Calculated properties

Compound & Space group & Method & Result \\
\hline
Zr3TiN4 & Pm-3m & r2SCAN & transport spin polarization (negative if minority spins dominate) 0.00 %; smallest principal plasma frequency 5.95 eV; intraband plasma frequency maximised over crystal directions 5.95 eV; resistivity scaling figure of merit ρ$_0$ × λ 9.1 10⁻¹⁶ Ω m²; ρλ figure of merit along the optimum axis 9.1 10⁻¹⁶ Ω m²; ρ × λ (worst-case axis) 9.1 10⁻¹⁶ Ω m² \\
Ca$_2$CoIn$_8$ & P4/mmm & r2SCAN & transport spin polarization (negative if minority spins dominate) 0.00 %; smallest principal plasma frequency 2.53 eV; intraband plasma frequency maximised over crystal directions 4.03 eV; resistivity scaling figure of merit ρ$_0$ × λ 23.1 10⁻¹⁶ Ω m²; ρλ figure of merit along the optimum axis 19.1 10⁻¹⁶ Ω m²; ρ × λ (worst-case axis) 40.5 10⁻¹⁶ Ω m² \\
Sc$_3$ZrN$_4$ & Cmmm & r2SCAN & transport spin polarization (negative if minority spins dominate) 0.00 %; smallest principal plasma frequency 4.92 eV; intraband plasma frequency maximised over crystal directions 5.15 eV; resistivity scaling figure of merit ρ$_0$ × λ 16.7 10⁻¹⁶ Ω m²; ρλ figure of merit along the optimum axis 16.2 10⁻¹⁶ Ω m²; ρ × λ (worst-case axis) 17.7 10⁻¹⁶ Ω m² \\
Ba$_4$GaSn$_3$ & Pmm2 & r2SCAN+rVV10 & transport spin polarization (negative if minority spins dominate) 2 %; RMS Fermi velocity v$_F$,rms 3.51 10⁵ m/s; smallest principal plasma frequency 0.40 eV; resistivity scaling figure of merit ρ$_0$ × λ 65.3 10⁻¹⁶ Ω m²; ρλ figure of merit along the optimum axis 44.1 10⁻¹⁶ Ω m²; ρ × λ (worst-case axis) 856.7 10⁻¹⁶ Ω m² \\